Calculated properties

HfNbMnCo (F-43m), (110)-oriented surface, 8.7 Å thick by optB88-vdW => density of states N(E) averaged over approximately EF ± 0.2 eV 1.079 states/eV per atom, near-EF spin polarization -9.44 %, largest local spin magnetic moment μ_spin 2.604 μ_B
MoIr2Co (I4/mmm), (100)-oriented surface, 3.8 Å thick by r²SCAN => density of states N(E) averaged over approximately EF ± 0.2 eV 1.009 states/eV per atom, largest local spin magnetic moment μ_spin 2.070 μ_B
RuRh4Pt4, (100) film, about 8 Å thick (on the ordered crystal's own axes), with Pd for the outermost Pt by vdW-DF3-opt1 => density of states N(E) averaged over approximately EF ± 0.2 eV 1.534 states/eV per atom
PdCu8, film, in (100) orientation,, ~12 Å thick ({110} of the parent cubic lattice), outermost Cu replaced by Au by GGA-PBEsol => density of states N(E) averaged over approximately EF ± 0.2 eV 0.291 states/eV per atom
Ba2SrAg (Pnma), (100) surface, 12.7 Å film by mBEEF => density of states N(E) averaged over approximately EF ± 0.2 eV 1.272 states/eV per atom
RuIr3 (Pm-3m), (111)-oriented surface, 4.4 Å thick by r²SCAN (remark: doubtful) => density of states N(E) averaged over approximately EF ± 0.2 eV 1.565 states/eV per atom
Y4Zn3Sn (R-3m), (10-10)-oriented surface, 4.4 Å thick by r²SCAN => density of states N(E) averaged over approximately EF ± 0.2 eV 0.830 states/eV per atom
ordered Ba0.5Sr0.25Ca0.25 (R3m), (11-20)-oriented surface, 8.3 Å thick by rev-vdW-DF2 (remark: doubtful: the cells may differ in a second way, such as a distortion that only some of them made, so their differences needn't come from the stated change) => density of states N(E) averaged over approximately EF ± 0.2 eV 1.415 states/eV per atom
perovskite SrIrO3 (Pnma), (001)-oriented surface, 5.5 Å thick by GGA-PBEsol => density of states N(E) averaged over approximately EF ± 0.2 eV 0.645 states/eV per atom
Sc4C2SbTe (P-6m2) by GGA-PBEsol => density of states N(E) averaged over approximately EF ± 0.2 eV 0.319 states/eV per atom, GH 65.09 GPa, E_VRH 162.4 GPa, C11 192.1 GPa, C12 64.01 GPa, C13 64.96 GPa
Ta7Se12 (C2/m), two-dimensional crystal, 1-layer by r2SCAN+D3(BJ) => density of states N(E) averaged over approximately EF ± 0.2 eV 0.446 states/eV per atom
Y4SiAs2Se (I-4m2), (100)-oriented surface, 14.3 Å thick by HSE => density of states N(E) averaged over approximately EF ± 0.2 eV 0.085 states/eV per atom
NbPtGe (P-6m2), (11-20)-oriented surface, 6.5 Å thick by MS-PBEl => density of states N(E) averaged over approximately EF ± 0.2 eV 0.785 states/eV per atom
MnFe2Pt8 (C2/m), (100)-oriented surface, 13.3 Å thick by GGA-PBEsol => density of states N(E) averaged over approximately EF ± 0.2 eV 1.032 states/eV per atom, near-EF spin polarization -9.70 %, largest local spin magnetic moment μ_spin 3.650 μ_B
Ca3Cu2O4Br2 (I4/mmm), two-dimensional crystal, 2 monolayers by r2SCAN+D3(BJ) => density of states N(E) averaged over approximately EF ± 0.2 eV 0.140 states/eV per atom
PtNi2Ga (I-4m2) by TASK => density of states N(E) averaged over approximately EF ± 0.2 eV 1.186 states/eV per atom, mean Fermi velocity ⟨vF⟩ 2.334 10⁵ m/s
Ag3Cu2Al3 (P3m1), (11-20)-oriented surface, 7.1 Å thick by MS-B86bl => density of states N(E) averaged over approximately EF ± 0.2 eV 0.311 states/eV per atom
PdNiAu6 (I4/mmm) by LDA => density of states N(E) averaged over approximately EF ± 0.2 eV 0.517 states/eV per atom
Ti3Cr2N5 (Immm), (001)-oriented surface, 7.3 Å thick by GGA-PBEsol => density of states N(E) averaged over approximately EF ± 0.2 eV 0.476 states/eV per atom, near-EF spin polarization 5.74 %, largest local spin magnetic moment μ_spin 1.841 μ_B
ScPtIn2 (Cmcm), (001)-oriented surface, 3.8 Å thick by GGA-PBEsol => density of states N(E) averaged over approximately EF ± 0.2 eV 1.501 states/eV per atom
MoPt4 (I4/m), (100)-oriented surface, 12.4 Å thick by GGA-PBEsol => density of states N(E) averaged over approximately EF ± 0.2 eV 0.788 states/eV per atom
Sc6CN2, film, in (100) orientation,, ~14 Å thick, indexed on the ordered crystal's axes, outermost Sc replaced by Al by r²SCAN => density of states N(E) averaged over approximately EF ± 0.2 eV 0.448 states/eV per atom
Ba4TeI4 (C2/m) by BEEF-vdW => density of states N(E) averaged over approximately EF ± 0.2 eV 0.426 states/eV per atom
ordered RhZn2Ge0.5Si0.5 (P-6m2) by GGA-PBEsol => density of states N(E) averaged over approximately EF ± 0.2 eV 0.193 states/eV per atom, GH 60.02 GPa, E_VRH 158.5 GPa, C11 267.7 GPa, C12 168.9 GPa, C13 56.88 GPa